Calculated properties

| Compound | Space group | System | Theory | Remark | Result | lab value |
|---|---|---|---|---|---|---|
| PtS₂Cl₆ | P1̄ | - | rev-vdW-DF2 | doubtful | directionally averaged hole effective mass (harmonic mean) 1.343 m_0 | - |
| cubic cadmium sulphide | F4̄3m | - | optB88-vdW | - | directionally averaged hole effective mass (harmonic mean) 0.255 m_0 | CdS (wurtzite, P63mc): hole mass = 0.8 m_e |
| CsRbH2Cl4 | I422 | at 0.5 GPa | mBJ | doubtful | directionally averaged hole effective mass (harmonic mean) 2.259 m_0 | - |
| ZrO₂ (zirconium dioxide) | P4₂/nmc | - | r2SCAN | doubtful | directionally averaged hole effective mass (harmonic mean) 1.522 m_0 | - |
| Cd₅MgS₅Se | P3m1 | - | LDA | - | directionally averaged hole effective mass (harmonic mean) 0.338 m_0 | - |
| Ga₂O₃ (gallium(III) oxide) | C2/m | - | PBEsol | doubtful | directionally averaged hole effective mass (harmonic mean) 1.901 m_0 | - |
| C₅FeO₅ | C2/c | at 6 GPa | HLE17 | doubtful | directionally averaged hole effective mass (harmonic mean) 7.216 m_0 | - |
| InGaZnO4 | R3m | - | r²SCAN+D4 | doubtful | directionally averaged hole effective mass (harmonic mean) 1.203 m_0 | - |
| HgCd₂SnS₄ | I4̄2m | - | rMS-RPBEl | - | directionally averaged hole effective mass (harmonic mean) 1.121 m_0; median energy of optical transitions 4.595 eV | - |
| CdTl₂GeS₄ | I4̄2m | - | WC | - | directionally averaged hole effective mass (harmonic mean) 0.764 m_0 | - |
| Cd₂PbSeTe₂ | P3m1 | - | r2SCAN | - | directionally averaged hole effective mass (harmonic mean) 0.487 m_0 | - |
| Be₂Cd₃Te₅ | Imm2 | - | r2SCAN | - | directionally averaged hole effective mass (harmonic mean) 0.286 m_0; polycrystalline shear modulus in the Voigt-Reuss-Hill approximation 21.09 GPa; aggregate Young's modulus Y (VRH) 54.99 GPa; νH 0.304; longitudinal wave velocity of the polycrystalline aggregate 3.670 km/s | - |
| C4H5BrClN3 | P-1 | at 1.5 GPa | rVV10 | doubtful | directionally averaged hole effective mass (harmonic mean) 1.431 m_0 | - |
| SiSe2 | P-3m1 | +0.75% biaxial strain in the (0001) plane | PBEsol+D3(BJ) | - | directionally averaged hole effective mass (harmonic mean) 0.368 m_0 | - |
| ZnMgO₂ | C2/m | under biaxial strain of +3% in the (001) plane, other dimensions fixed | PBEsol | - | directionally averaged hole effective mass (harmonic mean) 1.032 m_0; E(ε) − E(0) 20.03 meV/atom; mean in-plane stress σ∥ (positive = tensile) 10.86 GPa | - |
| BaSiF₆ (barium fluorosilicate) | R3̄ | - | r2SCAN | doubtful | directionally averaged hole effective mass (harmonic mean) 3.143 m_0 | - |